Computed values

HISS predicts that the Te(O) defect in cubic indium oxide (total magnetic moment 1 μB for q = +3 and 0 μB for q = +2, metastable configuration at q = +3) (remark: it has rearranged away from the named sites; one charge is never the lowest (negative U); such values missed their lab check) has a reorganisation energy λ for q = +3, starting at the q = +2 equilibrium geometry of 1.04 eV and a reorganisation energy λ for q = +2, starting at the q = +3 equilibrium geometry of 1.21 eV. r²SCAN with HSE06 band edges + a hydrogenic model with r²SCAN's band mass gives the Gd(Mg) defect in Zn7MgSe8 (#216) (ordered alloy, Gd and Mg chemical potentials of 0 and 0 eV, respectively, referenced to the pure elements) (remark: the guest's 4f shell is frozen; not checked against measurements) a charge-state 0 formation energy (EF at the VB maximum) of 0.57 eV. RPBE on r²SCAN+rVV10 geometries predicts that a shorted capacitor of polar (Pca21) HfO2 (001) between Mo(110) electrodes (8 cation planes thick, bcc Mo strained to fit the film, abrupt single-domain model, polarization counted from cubic fluorite, with 1 O added for each outermost cation at its top interface, polarized toward the top interface) (remark: not checked against measurements) has a normal component of the electric field within the film (negative if directed against the polarisation) of 0.2 MV/cm. r2SCAN gives Al on Sc's site next to a vacancy of Sc in cubic Sc2O3 (Ia-3) (in its lowest form at each charge) (remark: the pair may not be bound; not checked against measurements) a P_min (q = -3, EF at VBM), lowest principal value of the elastic dipole tensor Pij (P > 0 for expansion) of -1.7 eV, a median eigenvalue of Pij for q = -3 and EF = Ev (positive = lattice expansion) of 0.5 eV and a maximum eigenvalue of the elastic dipole tensor Pij for q = -3 and EF = E_VBM (positive = expansive) of 7.3 eV. LAK on r²SCAN geometries predicts that an In atom (bonded to 6 O; 3.38 Å from the defect) at interstitial H (charge -1; as a hydroxyl; nearest metals In at 2.6 Å, Zn at 2.8 Å, In at 2.8 Å, In at 2.9 Å and In at 3.0 Å) in amorphous In-Ga-Zn oxide (In:Ga:Zn = 3:1:1) (remark: such values missed their lab check, which had only other elements; a learned potential made the glass; it may ionize in a larger cell; metals trap two of the electrons, and in HSE06 such forms are almost never as stable as charge +1; includes a lasting rearrangement of the glass) has a QCC C_Q for In-115 of -205 MHz. r²SCAN on HSE06 geometries predicts that Ga(Ti)–Ga(Ti) in rutile titanium dioxide (charge -1, spin 1/2, about C2 symmetry, nucleus: O with 2 Ga at 2.04 Å and 1 Ti at 2.16 Å, with the most spin) (remark: this charge is never the stable one; in a test radical the isotropic part was over 25% off the all-electron value) has an isotropic hyperfine parameter a for ¹⁷O of -98.5 MHz and an axial component of the ¹⁷O hyperfine tensor, (A∥ − A_iso)/2 of -119 MHz. HSE06 on r²SCAN geometries predicts that an O atom (bonded to 2 In and 2 Zn; 2.29 Å from the defect) at an O vacancy holding one H (charge +1; as H on metal; the missing O was bonded to 5 Zn; nearest metals Zn at 1.9 Å, Zn at 2.0 Å, Zn at 2.1 Å, Zn at 2.4 Å and Zn at 2.5 Å) in amorphous oxide of In and Zn in the atomic ratio 1:2 (remark: such values missed their lab check; a learned potential made the glass) has a C_Q(¹⁷O) of 2.64 MHz. r²SCAN with half a core hole predicts that an O atom (neighbours Ga at 1.82 Å (which has 4 O), Ga at 1.93 Å (5 O), Zn at 1.97 Å (4 O)) in amorphous Ga-Zn oxide (Ga:Zn = 1:1) (defect-free, quenched sample 6, 1 eV broadening, energy scale calibrated to ZnO's measured peak) (remark: not checked against measurements; a learned potential made the glass) has an oxygen K-edge photoabsorption cross section at peak 1 of 3 of 0.98 Mb, an O K-edge XANES peak height (absolute cross section, 2nd of 3 peaks) of 1.02 Mb and an O K-edge XANES peak cross-section (peak 3 of 3) of 0.67 Mb. r²SCAN+rVV10 predicts that a shorted metal/Al0.67Sc0.33N/metal structure ((0001)-oriented wurtzite film, Ru(0001) electrodes) (8 cation planes thick, ordered alloy with zigzag chains of the rarer cation, hcp Ru strained to fit the film, abrupt single-domain model, with 1/3 N removed for each outermost cation at its top interface, polarized away from the top interface, at the interface that the polarization points away from) (remark: not checked against measurements) has a N_contacts/A for Sc(film)–Ru(electrode) of 14.5 per nm², a smallest interatomic separation between film-side Sc and electrode-side Ru of 2.60 Å and a mean separation of film Sc and electrode Ru atoms in contact across the interface of 3.04 Å. r²SCAN with half a core hole gives an O atom (neighbours Ga at 1.82 Å (which has 4 O), Ga at 1.86 Å (4 O), Zn at 1.98 Å (5 O); 3.28 Å from the defect) at an O vacancy (charge 0; the missing O was bonded to 2 In and 2 Zn; nearest metals In at 1.4 Å, Zn at 2.0 Å, Zn at 2.0 Å, Zn at 3.3 Å and Ga at 3.3 Å) in amorphous InGaZnO4 (cooled at 270 K/ps) (remark: such values missed their lab check; a learned potential made the glass; the structure isn't a minimum in HSE06; includes a lasting rearrangement of the glass) an O K-edge absorption onset shift relative to the same atom without the defect of 0.84 eV and an O K-edge XANES centroid shift (same atom, with defect minus without) of 0.32 eV. transition-state theory on PBEsol predicts that a single Al adatom at a B-type step on Al(111) with Mn in every other edge site (remark: the same calculation in r2SCAN+rVV10 missed its lab check on barriers; the added element's arrangement is assumed; only a scale, as the barrier is under 3 kT) has a k_terrace per path for hopping (T = 25 °C) of 1.9e+12 s⁻¹, a k_terrace per path for hopping (T = 100 °C) of 1.9e+12 s⁻¹, a k_terrace per path for hopping (T = 250 °C) of 1.9e+12 s⁻¹ and a k_terrace per path for hopping (T = 400 °C) of 2e+12 s⁻¹. PBEsol in Quantum ESPRESSO on r²SCAN+rVV10 geometries gives an unsupported (210) nanosheet comprising 12 cationic layers of antipolar Pbca-ZrO2 (indices in the a, b, c = 10.1, 5.3, 5.1 Å setting, adsorbate-free) (remark: not checked against measurements) an E_surf (mean of both faces) of 1.5 J/m2. PBEsol ΔSCF on r²SCAN+rVV10 geometries gives a surface Pt atom (bonded to 9 Pt, and to C of the adsorbate; 0.2 Å above the adsorbate-free surface's top heavy atom; one of 2 alike) beside intact adsorbed aniline on bare Pt(111) (coverage 0.94 per nm²) (remark: its lab check passed, but had no case like this) an EB(Pt 4f7/2) (EF = 0, calibrated to one experimental line) of 71.24 eV and a Pt 4f7/2 core-level shift with respect to the substrate line of 0.18 eV. rev-vdW-DF2 predicts that a bilayer of WSiGeN4 (N-Si-N-W-N-Ge-N from the bottom) on WSiGeN4 (N-Ge-N-W-N-Si-N from the bottom) in AbBcBbA CbBaBbC stacking (sites labeled bottom to top, uppercase for anions and lowercase for cations) (remark: not checked against measurements) has an energy relative to AbBcBbA BaAcAaB stacking of 49.08 meV per unit cell, a spacing of the atomic planes bounding the van der Waals gap of 3.135 Å, a rigid-layer shear (C) mode frequency of 7.0 cm-1 and a wavenumber of the rigid-layer breathing mode of 23.8 cm-1. ωB97M-V/SMD//B3LYP-D4 gives the intermediate in the aqueous oxidation of the Si-Si bond of Si(NH2)3-SiH3 (a cluster model of silicon-rich nitride) by HO2⁻ (3 further explicit waters, etchant at 1 mol/L, multistep oxidation; at this point: adduct) a Wiberg bond order (WBO) of the silicon–silicon bond to the leaving group of 0.81, an IAO charge on the central Si atom of 1.40 e, a partial charge on the leaving silicon from intrinsic atomic orbital analysis of 0.22 e and a Wiberg bond index of the newly formed Si–O bond of 0.44. DD-RSH-CAM gives the Na(Al) defect in Al2SbAs (#115) (alloy with ordered site occupancies) (remark: spin-orbit coupling matters here, and is left out; may be too deep) a (0/1-) level relative to the valence band maximum of 0.34 eV, a (0/1-) level's depth below the conduction band minimum of 1.08 eV, a (1-/2-) level relative to the valence band maximum of 0.92 eV and a (1-/2-) level's depth below the conduction band minimum of 0.50 eV. r²SCAN+rVV10 gives a C atom (in CH5GaN; bonded to 3 H and Ga) of the adsorbed product of the step O-GaMe2* + NH3 → O-GaMe(NH2)* + CH4 (earlier: GaMe3 binds at O-H and loses Me as CH4) on (101) face of alpha-cristobalite SiO2 carrying 4.9 hydroxyls per square nanometre as single silanols (surface concentration Γ = 0.61 nm⁻²) (remark: the product may have lower forms) a bonded C–H distance of 1.09 Å, a bonded C–Ga distance of 1.93 Å and a vertical position with respect to the top non-H surface atom prior to adsorption of 2.2 Å. HSE06 gives a Si atom (bonded to 2 O at 1.60 to 1.62 Å and 2 N at 1.67 to 1.80 Å; bonded to the added O; 0.8 Å into the amorphous Si3N4 from the interface) at a Si dangling bond (backed by two N and one O) with added O (charge -1; 0.1 Å into the amorphous Si3N4 from the interface) in a stack of layer of SiO2 on top of Si3N4 (remark: one small model of the interface; a lower structure may be missing) a ground-state intrinsic atomic orbital charge q_IAO of Si of 1.65 e. r²SCAN+rVV10 predicts that rhenium-doped 2H-WSe2 (P63/mmc) at a doping level of 5.0×10²⁰ atoms/cm³ (3.12% W-site substitution) (bulk layered crystal, periodic array of neutral dopants, at the undoped r2SCAN+rVV10 lattice, a competing form, site symmetry -6m2) (remark: not checked against measurements) has an energy difference from the preferred form (site symmetry mm2) of 0.06 eV, a mean radius R1 of the first coordination shell of Re of 2.515 Å and a Re off-center displacement of 0.00 Å. PBEsol on HSE06 geometries predicts that Se on P's site next to a vacancy of In in zinc-blende InP (F-43m) (charge -1, spin 1/2, about Cs symmetry, nucleus: P with 3 In at 2.55 Å, with the most spin) (remark: the isotropic part lacks core polarization; in a test radical the isotropic part was over 25% off the all-electron value) has an isotropic hfcc a(³¹P) of 226 MHz and a dipolar ³¹P hyperfine coupling T (A∥ = A_iso + 2T) of 182 MHz. ωB97X-D3(BJ) predicts that gaseous V(O)Et3⁺ (doublet, rearranged, cation of: triethyloxovanadium) has a vanadium–oxygen distance of 1.541 Å and a d_min(V–C) of 2.002 Å. DD-RSH-CAM gives a vanadium-for-Nb substitution in ferroelectric lithium niobate a nearest-neighbour V–O distance, charge state 0 of 1.68 Å, a distance of the V atom from the lattice site, charge 0 of 0.09 Å, a nearest-neighbour V–O distance, charge state -1 of 1.69 Å, a distance of the V atom from the lattice site, charge -1 of 0.07 Å, a nearest-neighbour V–O distance, charge state -2 of 1.98 Å and a distance of the V atom from the lattice site, charge -2 of 0.08 Å. PBEsol on HSE06 geometries gives Al(Si)–B(Si) in 3C-silicon carbide (#216) (3C polytype, charge state -1, S = 1/2, approximately Cs symmetry) a total spin population on the Al atoms of 0.05 electrons, a total spin population on the B atoms of 0.02 electrons, a total spin population on the C atoms of 0.86 electrons and a total spin population on the Si atoms of 0.07 electrons. ωB97M-V/SMD//B3LYP-D4 predicts that the rupture of the Si–N linkage of Si(NH2)3-NHSiH3, a molecular model of silicon nitride, by HF together with H3PO4 in aqueous medium (extra explicit H2O: 3, etchant: 1 mol/L, preassociated, mechanism: associative) (remark: this method missed its lab check; probably overstates the barrier, as another protonated group would leave first; a deeper minimum may come first, from which it would be higher; ωB97M-V's Si-N barriers are far below those from measured etch rates) has a maximum Gibbs energy rise from the reactants or any minimum to a later transition state at 25 °C of 50.7 kJ mol⁻¹ and a log10 of the pseudo-first-order Eyring rate constant per bond in s⁻¹ at 25 °C and 1 mol/L preassociated etchant of 3.9.